[CHGNet 0.3.0 (machine-learned potential)] monoclinic CdZnO2 [No. 8], under biaxial strain of -1.5% in the (001) plane: strain energy = 2.220 meV atom⁻¹, direction-averaged in-plane stress σip (positive for tension) = -1.580 GPa
[PBE] cubic Ru8FePt7Bi8 [No. 225]: formation enthalpy = 0.2 eV per atom